Calculated properties

## NH2/NH-terminated amorphous Si3N4 after structural rearrangement, one impact of a neutral 5 eV O atom, incident along the normal, on a line that passes 1.12 Å from N 4.2 Å below the top and 0.41 Å from Si 5.2 Å below the top, slab at 0 K, depths below the host's highest atom, negative above it
r2SCAN molecular dynamics results
remark: the total energy wasn't well conserved; one trajectory, not a mean; a learned potential made the glass
kinetic energy of the projectile at t = 266.9 fs: 0.07 eV

## 1L-WSe2, one impact of a neutral 5 eV O atom, incident along the normal, on a line that passes 0.51 Å from Se at the top and 1.48 Å from W 1.7 Å below the top, slab at 0 K, at the moment of the greatest force on the projectile
r2SCAN molecular dynamics results
remark: the total energy wasn't well conserved; one trajectory, not a mean
projectile kinetic energy: 0.76 eV